With DFT-r2SCAN, we obtain for the (011) orthorhombic TiSi2 surface (space group Cmcm) (C49 structure, axes a < c < b, 15.5 Å slab, relaxed in the 1×1 cell, a corrugated cut whose sides interlock by 0.40 Å, with Si outermost on both sides, for the outermost Si atom) an out-of-plane displacement Δz from the bulk site (positive outward) of 0.00 angstrom, a magnitude of the lateral shift from the unrelaxed bulk position of 0.27 angstrom, a partial charge from Bader analysis of -0.65 e and a minimum Si-Si distance of 2.319 angstrom.